Computed values

Calculations on orthorhombic AsInSe (No. 62) with HSE06 hybrid DFT yield a theoretical smallest valence-to-conduction band separation at the same k-point of 1.27 eV.